Computed values

| Compound | Space group | Theory | Result |
|---|---|---|---|
| Ti6CBi | R-3m, #166 | r2SCAN meta-GGA | N_3d(EF) of Ti in states/(eV·Ti atom) 0.58; N_2p(EF) of C in states/(eV·C atom) 0.038; N_6s(EF) of Bi in states/(eV·Bi atom) 0.012; N_6p(EF) of Bi in states/(eV·Bi atom) 0.048 |
| Ta-Mo compound Ta5Mo3 | P2/m, #10 | r2SCAN meta-GGA | Mo–Mo nearest-neighbor distance 2.73 Å; first-neighbor distance r(Ta–Mo) 2.74 Å |